When LaPuO2Te in I4mm, #107 is calculated with DFT-r2SCAN, the electron effective mass for density of states calculations is 3.4 mₑ, the effective density of states at the conduction band edge at room temperature is 1.6e+20 cm⁻³, the gap to the next-higher conduction band in the same spin channel is 0.05 eV, the E_CBM(opposite spin) − E_CBM is 1.01 eV, the effective hole mass is 8.0 mₑ and the hole density-of-states effective mass is 11 mₑ.

When Cu2ZrTeS2 in C2/m, #12 is calculated with DFT-r2SCAN, the electron effective mass for density of states calculations is 0.90 mₑ, the effective density of states at the conduction band edge at room temperature is 2.2e+19 cm⁻³, the energy offset of the second conduction band from the first is 0.44 eV, the effective hole mass is 0.28 mₑ, the hole density-of-states effective mass is 0.59 mₑ and the effective DOS N_v (T = 300 K) is 1.2e+19 cm⁻³.

We ran r2SCAN+rVV10 on C14H19N7 in P-1, #2 and found that its electron effective mass for density of states calculations is 6.2 mₑ, its effective density of states at the conduction band edge at room temperature is 3.9e+20 cm⁻³, its energy offset of the second conduction band from the first is 0.02 eV, its effective hole mass is 12 mₑ, its hole density-of-states effective mass is 7.4 mₑ and its effective DOS N_v (T = 300 K) is 5e+20 cm⁻³.

We ran r2SCAN+rVV10 on KMnNpTe3 in P2_1/m, #11 and found that its electron effective mass for density of states calculations is 4.0 mₑ, its effective density of states at the conduction band edge at room temperature is 2e+20 cm⁻³, its gap to the next-higher conduction band in the same spin channel is 0.00 eV, its effective hole mass is 0.72 mₑ, its hole density-of-states effective mass is 2.7 mₑ and its effective DOS N_v (T = 300 K) is 1.1e+20 cm⁻³.

We ran DFT-r2SCAN on bismuth trifluoride (BiF3) in Cmcm, #63 and found that its electron effective mass for density of states calculations is 2.0 mₑ, its effective density of states at the conduction band edge at room temperature is 6.8e+19 cm⁻³, its energy offset of the second conduction band from the first is 0.09 eV, its effective hole mass is 3.4 mₑ, its hole density-of-states effective mass is 11 mₑ and its effective DOS N_v (T = 300 K) is 9.7e+20 cm⁻³.

When CsK2IrO4 in I4/mmm, #139 is calculated with DFT-r2SCAN, the electron effective mass for density of states calculations is 2.0 mₑ, the effective density of states at the conduction band edge at room temperature is 7.2e+19 cm⁻³, the gap to the next-higher conduction band in the same spin channel is 0.43 eV, the effective hole mass is 13 mₑ, the hole density-of-states effective mass is 24 mₑ and the effective DOS N_v (T = 300 K) is 2.9e+21 cm⁻³.

We ran DFT-r2SCAN on lithium yttrium polyphosphate (LiYP4O12) in C2/c, #15 and found that its electron effective mass for density of states calculations is 0.54 mₑ, its effective density of states at the conduction band edge at room temperature is 1e+19 cm⁻³, its energy offset of the second conduction band from the first is 0.35 eV, its effective hole mass is 22 mₑ, its hole density-of-states effective mass is 16 mₑ and its effective DOS N_v (T = 300 K) is 1.5e+21 cm⁻³.

We ran r2SCAN+rVV10 on ordered W0.75Mo0.25SeS in P-6m2, #187 and found that its electron effective mass for density of states calculations is 1.2 mₑ, its effective density of states at the conduction band edge at room temperature is 3.5e+19 cm⁻³, its energy offset of the second conduction band from the first is 0.31 eV, its effective hole mass is 0.91 mₑ, its hole density-of-states effective mass is 0.83 mₑ and its effective DOS N_v (T = 300 K) is 1.9e+19 cm⁻³.

When Cu2ZrSe2S in C2/m, #12 is calculated with DFT-r2SCAN, the electron effective mass for density of states calculations is 1.1 mₑ, the effective density of states at the conduction band edge at room temperature is 2.8e+19 cm⁻³, the energy offset of the second conduction band from the first is 0.61 eV, the effective hole mass is 1.1 mₑ, the hole density-of-states effective mass is 1.9 mₑ and the effective DOS N_v (T = 300 K) is 6.4e+19 cm⁻³.

When Hf2ON2 in P1 is calculated with DFT-r2SCAN, the electron effective mass for density of states calculations is 0.69 mₑ, the effective density of states at the conduction band edge at room temperature is 1.5e+19 cm⁻³, the energy offset of the second conduction band from the first is 0.60 eV, the effective hole mass is 1.9 mₑ, the hole density-of-states effective mass is 2.7 mₑ and the effective DOS N_v (T = 300 K) is 1.1e+20 cm⁻³.

When CsSnVBr6 in P312 is calculated with r2SCAN+U+rVV10, the electron effective mass for density of states calculations is 12 mₑ, the effective density of states at the conduction band edge at room temperature is 1.1e+21 cm⁻³, the gap to the next-higher conduction band in the same spin channel is 2.30 eV, the effective hole mass is 11 mₑ, the hole density-of-states effective mass is 15 mₑ and the effective DOS N_v (T = 300 K) is 1.4e+21 cm⁻³.

When PbMnH2Cl8 in C2/m, #12 is calculated with r2SCAN+U+rVV10, the electron effective mass for density of states calculations is 17 mₑ, the effective density of states at the conduction band edge at room temperature is 1.7e+21 cm⁻³, the gap to the next-higher conduction band in the same spin channel is 0.27 eV, the effective hole mass is 1.9 mₑ, the hole density-of-states effective mass is 7.3 mₑ and the effective DOS N_v (T = 300 K) is 5e+20 cm⁻³.

We ran r2SCAN+rVV10 on potassium hexabromohafnate (K2HfBr6) in Fm-3m, #225 and found that its electron effective mass for density of states calculations is 6.2 mₑ, its effective density of states at the conduction band edge at room temperature is 3.9e+20 cm⁻³, its energy offset of the second conduction band from the first is 0.00 eV, its effective hole mass is 1.4 mₑ, its hole density-of-states effective mass is 5.8 mₑ and its effective DOS N_v (T = 300 K) is 3.5e+20 cm⁻³.

When TmAgP2Se6 in P-31c, #163 is calculated with r2SCAN+rVV10, the electron effective mass for density of states calculations is 4.0 mₑ, the effective density of states at the conduction band edge at room temperature is 2e+20 cm⁻³, the energy offset of the second conduction band from the first is 0.00 eV, the effective hole mass is 1.7 mₑ, the hole density-of-states effective mass is 5.0 mₑ and the effective DOS N_v (T = 300 K) is 2.8e+20 cm⁻³.

When Cs4MnF6 in R-3c, #167 is calculated with r2SCAN+U, the electron effective mass for density of states calculations is 0.32 mₑ, the effective density of states at the conduction band edge at room temperature is 4.6e+18 cm⁻³, the gap to the next-higher conduction band in the same spin channel is 0.62 eV, the E_CBM(opposite spin) − E_CBM is 0.11 eV, the hole density-of-states effective mass is 29 mₑ and the effective DOS N_v (T = 300 K) is 4e+21 cm⁻³.

We ran r2SCAN+U on Mg2CoO4 in Fd-3m, #227 and found that its electron effective mass for density of states calculations is 8.1 mₑ, its effective density of states at the conduction band edge at room temperature is 5.7e+20 cm⁻³, its gap to the next-higher conduction band in the same spin channel is 0.00 eV, its effective hole mass is 2.3 mₑ, its hole density-of-states effective mass is 3.6 mₑ and its effective DOS N_v (T = 300 K) is 1.7e+20 cm⁻³.

When TaPtGa in F-43m, #216 is calculated with DFT-r2SCAN, the electron effective mass for density of states calculations is 0.64 mₑ, the effective density of states at the conduction band edge at room temperature is 1.3e+19 cm⁻³, the energy offset of the second conduction band from the first is 0.19 eV, the effective hole mass is 0.44 mₑ, the hole density-of-states effective mass is 5.2 mₑ and the effective DOS N_v (T = 300 K) is 3e+20 cm⁻³.

We ran DFT-r2SCAN on BaAg2F8 in I-4, #82 and found that its electron effective mass for density of states calculations is 19 mₑ, its effective density of states at the conduction band edge at room temperature is 2e+21 cm⁻³, its energy offset of the second conduction band from the first is 0.01 eV, its effective hole mass is 31 mₑ, its hole density-of-states effective mass is 25 mₑ and its effective DOS N_v (T = 300 K) is 3.1e+21 cm⁻³.

We ran DFT-r2SCAN on Y3AlO6 in Cmc21 and found that its electron effective mass for density of states calculations is 0.88 mₑ, its effective density of states at the conduction band edge at room temperature is 2.1e+19 cm⁻³, its energy offset of the second conduction band from the first is 0.32 eV, its effective hole mass is 2.0 mₑ, its hole density-of-states effective mass is 3.8 mₑ and its effective DOS N_v (T = 300 K) is 1.9e+20 cm⁻³.

When BaAl2(P2O7)2 in P-1, #2 is calculated with DFT-r2SCAN, the electron effective mass for density of states calculations is 0.66 mₑ, the effective density of states at the conduction band edge at room temperature is 1.3e+19 cm⁻³, the energy offset of the second conduction band from the first is 0.96 eV, the effective hole mass is 4.7 mₑ, the hole density-of-states effective mass is 7.4 mₑ and the effective DOS N_v (T = 300 K) is 5.1e+20 cm⁻³.

When NaUO2(BO3) in Pbcm, #57 is calculated with DFT-r2SCAN, the electron effective mass for density of states calculations is 21 mₑ, the effective density of states at the conduction band edge at room temperature is 2.4e+21 cm⁻³, the energy offset of the second conduction band from the first is 0.00 eV, the effective hole mass is 1.2 mₑ, the hole density-of-states effective mass is 3.6 mₑ and the effective DOS N_v (T = 300 K) is 1.7e+20 cm⁻³.

We ran DFT-r2SCAN on Sr2ScTaS6 in P2_1/c, #14 and found that its electron effective mass for density of states calculations is 1.8 mₑ, its effective density of states at the conduction band edge at room temperature is 6.3e+19 cm⁻³, its energy offset of the second conduction band from the first is 0.00 eV, its effective hole mass is 0.68 mₑ, its hole density-of-states effective mass is 0.87 mₑ and its effective DOS N_v (T = 300 K) is 2e+19 cm⁻³.

We ran DFT-r2SCAN on Na2MgSiO4 in Pc and found that its electron effective mass for density of states calculations is 0.46 mₑ, its effective density of states at the conduction band edge at room temperature is 7.7e+18 cm⁻³, its energy offset of the second conduction band from the first is 2.85 eV, its effective hole mass is 7.2 mₑ, its hole density-of-states effective mass is 7.2 mₑ and its effective DOS N_v (T = 300 K) is 4.8e+20 cm⁻³.

When La3CoO6 in Cmc2_1, #36 is calculated with r2SCAN+U, the electron effective mass for density of states calculations is 9.4 mₑ, the effective density of states at the conduction band edge at room temperature is 7.2e+20 cm⁻³, the gap to the next-higher conduction band in the same spin channel is 0.00 eV, the E_CBM(opposite spin) − E_CBM is 2.23 eV, the effective hole mass is 8.9 mₑ and the hole density-of-states effective mass is 7.1 mₑ.